Relaxed structures from a DFT study of an O vacancy holding one H in amorphous Al-Sn-Zn oxide (Al:Sn:Zn = 1:2:4)

They can include metastable forms and reference structures, such as a clean host or a free molecule. Learned potentials proposed many of the starting structures, and made any amorphous part.

A periodic cell (Al10HO94Sn20Zn40, charge +1), relaxed in HSE06:
165
Lattice="12.6498 0 0 0 12.6498 0 0 0 12.6498" pbc="T T T"
O 7.383 6.031 0.05
O 10.076 8.071 0.13
O 5.371 11.047 0.082
Zn 5.499 3.143 0.314
O 4.379 6.895 0.323
O 5.433 1.252 0.532
O 1.828 6.04 0.506
Al 3.679 10.909 0.648
O 12.403 3.671 0.718
O 2.937 9.298 0.731
O 9.842 5.008 0.833
Sn 9.853 10.12 0.832
O 7.472 3.418 0.937
O 1.344 11.398 1.034
Sn 0.787 9.498 1.235
Sn 3.471 5.339 1.329
O 8.059 9.28 1.453
O 1.962 1.316 1.558
O 10.151 2.128 1.615
Zn 10.187 6.841 1.635
Zn 11.128 0.337 1.827
Zn 8.232 1.874 1.826
Zn 6.889 5.27 1.796
Zn 4.37 8.129 1.813
O 11.525 9.53 1.928
O 5.158 4.358 2.013
O 9.664 11.741 1.973
Zn 1.157 3.036 2.088
Sn 10.914 3.998 2.234
Zn 5.212 0.577 2.325
O 3.816 11.684 2.284
O 11.534 5.893 2.697
O 5.537 9.279 2.693
Sn 1.855 12.321 2.741
O 7.154 0.694 2.843
O 2.618 4.12 2.793
O 3.394 6.835 2.921
O 6.472 6.665 3.023
O 12.587 0.158 3.127
Sn 7.346 8.446 3.121
O 1.24 9.416 3.171
Zn 8.198 11.687 3.245
O 9.094 7.271 3.252
O 12.323 3.102 3.398
Zn 4.393 3.362 3.504
O 9.415 4.159 3.648
Zn 12.024 9.616 3.815
Zn 4.673 10.567 3.83
O 4.639 1.579 4.017
Zn 2.473 8.234 4.114
Zn 2.808 5.452 4.218
Zn 12.421 6.545 4.232
O 7.756 9.971 4.308
O 10.361 1.191 4.482
Sn 12.363 1.501 4.621
O 2.311 11.993 4.561
Sn 9.428 5.908 4.689
Zn 5.883 6.022 4.729
O 10.578 10.5 4.712
Zn 6.444 1.004 4.797
Zn 9.193 2.653 4.915
O 5.654 11.763 4.947
O 1.553 6.659 4.998
O 11.562 8.162 5.047
O 4.499 4.678 5.124
O 1.573 2.03 5.196
O 3.614 9.389 5.233
O 8.237 12.453 5.199
Zn 3.263 0.955 5.298
O 7.653 5.408 5.559
O 11.235 5.573 5.584
Sn 10.161 12.157 5.657
O 6.244 7.595 5.842
Al 10.113 9.133 5.788
O 7.45 2.387 5.908
O 9.174 7.562 6.02
O 12.195 12.526 5.962
Zn 2.968 11.001 6.132
Sn 7.121 10.984 6.081
O 12.069 2.435 6.537
O 9.586 3.748 6.531
Zn 4.822 8.633 6.551
H 3.496 12.537 6.628
O 8.992 10.373 6.729
Al 1.387 2.823 6.791
Al 7.614 7.096 6.824
Al 4.269 4.288 6.871
Zn 1.695 6.163 6.875
Zn 11.524 7.174 6.912
O 3.205 2.9 6.98
Sn 7.71 3.979 7.208
Sn 11.362 4.255 7.209
O 0.751 4.461 7.185
O 10.017 0.498 7.399
Zn 8.169 1.129 7.433
O 11.128 9.148 7.378
O 5.839 10.191 7.42
O 6.657 0 7.469
O 3.442 5.689 7.478
Sn 12.01 0.729 7.797
O 5.728 3.914 7.911
O 0.66 7.468 7.95
O 2.188 10.115 7.925
O 7.766 5.769 8.041
Sn 0.289 9.488 8.106
O 1.167 1.71 8.259
O 10.857 5.907 8.272
O 7.85 8.271 8.251
O 4.804 8.056 8.445
O 0.025 11.566 8.462
Zn 3.406 1.853 8.609
Zn 9.479 9.603 8.585
O 8.388 2.618 8.749
O 3.701 0.024 8.844
Sn 5.537 11.855 8.903
Zn 9.138 6.71 9.032
O 11.259 3.367 9.127
Zn 3.926 6.468 9.141
Zn 2.012 11.885 9.114
Zn 3.305 9.141 9.281
Sn 6.35 9.054 9.313
O 7.328 10.861 9.578
Zn 1.026 6.435 9.74
O 10.078 11.11 9.677
O 11.433 0.951 9.768
Al 9.891 2.053 9.805
Zn 0.438 2.813 9.82
Al 5.514 4.081 9.751
O 3.991 3.175 9.886
O 4.757 10.27 9.909
O 12.543 9.491 10.005
O 9.875 8.232 10.093
Zn 10.877 5.052 10.153
O 5.238 5.696 10.22
O 2.585 7.557 10.191
Zn 7.214 1.756 10.397
O 1.416 4.556 10.447
O 5.833 0.417 10.508
O 8.803 0.715 10.469
Al 8.633 11.619 10.518
Sn 11.819 11.555 10.493
O 9.118 5.657 10.725
O 1.081 11.944 10.811
O 6.705 3.504 10.962
O 12.096 6.36 10.967
Al 2.758 3.549 11.098
O 1.686 2.13 11.242
O 6.793 8.371 11.185
O 9.856 3.046 11.319
Sn 11.501 8.338 11.3
Zn 8.559 7.449 11.628
Zn 5.814 6.667 11.732
Al 5.061 0.02 12.028
Sn 8.462 4.373 12.103
O 11.343 10.366 12.076
O 8.547 10.867 12.086
Zn 2.528 7.606 12.155
O 3.322 12.311 12.203
Zn 0.381 5.191 12.321
Sn 1.45 0.5 12.376
O 0.548 8.283 12.417
Zn 11.19 2.29 12.51
O 3.707 3.939 12.496
O 12.056 0.573 12.608
Zn 6.893 9.931 12.587
